compound  symmetry  method  D(E) averaged from about 0.2 eV below to about 0.2 eV above E_F [states/eV per atom]  Voigt–Reuss–Hill shear modulus [GPa]  Hill-averaged Young's modulus [GPa]  elastic stiffness coefficient c11 [GPa]  elastic stiffness coefficient c12 [GPa]  elastic stiffness coefficient c13 [GPa]
Pd2 Ta5  I4/mmm  PBEsol  0.824  75.86  203.8  285.5  193.1  174.8